Simulation summary

[LDA] YSc4In3N8 [P2/m], neutral In vacancy (site 2 of 2), 32-atom cell, from the pure elements (remark: doubtful: it includes the strain energy of another functional's geometry): formation energy E_f = 5.26 eV
[PET-OMAD-S (machine-learned potential)] LaPtPdIn [P63mc]: ΔEf = -0.83 eV/atom
[PET-OMAD-S (machine-learned potential)] Mg5IrPd4 [P4/mmm]: frequency of the lowest Γ-point optical mode (negative values denote imaginary frequencies) = 58.06 cm^-1
[GGA-PBEsol] LuAlNb2O8 [P1], Hf substituting for Nb (6-fold site), 1 in 6 (remark: doubtful: it relaxed to a cell whose proportions differ from the given one's by over 8%): net spin magnetisation per cell = 1 μ_B, maximum spin magnetic moment on a single atom = 0.445 μ_B
[HSE] filled skutterudite BaOs4Sb12, neutral Sb_Os defect, 34-atom cell, μi = μi(pure element) (remark: doubtful: it includes the strain energy of another functional's geometry): formation energy E_f = 0.48 eV
[GGA-PBEsol] Zn7S5SeTe [R3m], neutral S_i defect, 42-atom cell, μi = μi(pure element): formation energy E_f = 1.09 eV
[HSE] AgTl2CrCl6 [C2/m]: maximum spin magnetic moment on a single atom = 2.863 μ_B
[HSE] Hf2Zr3C5 [C2/m], (100) surface plane, d_slab = 9.5 Å: N(E) within ~0.2 eV of EF = 0.310 states/eV per atom
[PBEsol+DMFT] Zr3Ta2C5, (100)-oriented film, ~14 Å thick ({211} of the parent cubic lattice), outermost Ta replaced by Cr: computed bandgap energy = 0.00 eV
[r²SCAN] BaMg2AgZn [I4mm], (100) surface plane, d_slab = 9.1 Å: workfunction = 3.10 eV
[r²SCAN] NbW5Mo4 [P4/mmm], (101) surface, 12.4 Å film: computed bandgap energy = 0.00 eV
[GGA-PBEsol] PbCdSn2Se2S2 [C2/m]: Debye temperature derived from elastic moduli = 223.5 K
[HSE] Ge8SSe7 [Pm] (remark: doubtful: it includes the strain energy of another functional's geometry): ΔEf = -0.20 eV/atom
[GAM] Ca4Po3Te [Pm-3m]: compression modulus = 29 GPa
[rVV10] cinnabar-type HgSe, Ni_Hg defect, 1/12 substitution: energy of substitution = 0.76 eV
[r²SCAN] Cs2AgNbSe4 [Fddd], Ti substituting for Nb, 1 in 4: lattice parameter a = 6.146 Å, lattice constant b = 14.63 Å, unit-cell parameter c = 25.70 Å, average distance from the impurity site to the 4 nearest atoms = 2.396 Å, volume change per atom = -0.173 %